{"formula": "YAl2Ge2", "sg": "P-3m1", "xc": "SevenNet-0 (machine-learned potential)", "lowest optical phonon at the zone centre (negative if imaginary) [cm⁻¹]": 61.68}
{"formula": "Br6CdPb", "sg": "No. 148", "xc": "HSE", "volume [Å³/atom]": 31.9}
{"formula": "CaMgSe3Sr", "sg": "No. 15", "xc": "PET-OMat-S (machine-learned potential)", "volume [Å³/atom]": 26.3}
{"formula": "BP", "sg": "No. 187", "case": "uniaxially strained by -3% along [1-100], zero transverse strain", "xc": "GFN1-xTB (tight binding)", "energy relative to the unstrained cell [meV/atom]": 19.39, "uniaxial stress, positive in tension [GPa]": -13.38}
{"formula": "CuSe2Y", "sg": "No. 12", "xc": "r²SCAN", "elastic Debye temperature [K]": 257.6}
{"formula": "Tl2BiOF5", "sg": "I4mm", "xc": "PBE0", "calculated smallest direct gap [eV]": 4.431}
{"formula": "AlGeMn", "sg": "No. 62", "case": "using the MnAlSi cell parameters", "xc": "HSE", "calculated smallest direct gap [eV]": 2.148}
{"formula": "Au3Al", "sg": "P-6m2", "xc": "SCAN", "volume [Å³/atom]": 16.9}
{"formula": "Ta2Co3Ru3", "sg": "Fmmm", "xc": "r2SCAN+rVV10", "remark": "doubtful: it includes the strain energy of another functional's geometry", "formation energy [eV/atom]": -0.11}
{"formula": "AlC2Hf4Te", "sg": "No. 187", "xc": "LAK", "formation energy [eV/atom]": -0.75}
{"formula": "ordered Na0.5Li0.5CuBr2", "sg": "No. 23", "xc": "GGA-PBEsol", "remark": "doubtful: it relaxed to a cell whose proportions differ from the given one's by over 8%", "formation energy [eV/atom]": -0.94}
{"formula": "Pb3SO4I2", "sg": "Amm2", "xc": "HSE", "remark": "doubtful", "hole mass (harmonic mean over directions) [m_e]": 1.033}